{"compound": "gaseous C2Cl4", "system": "name: tetrachloroethylene", "method": "ωB97X-D3(BJ)", "C-Cl bond length [Å]": 1.708, "C-C distance [Å]": 1.334}